Computed values

PBEsol on r²SCAN geometries predicts that Ga on Ta's site in amorphous TaB2 (mean over sites) (remark: not checked against measurements; a learned potential made the glass; sites were chosen for an easy hop of the host's atom) has a barrier to hop into a neighbouring Ta vacancy of 0.28 eV.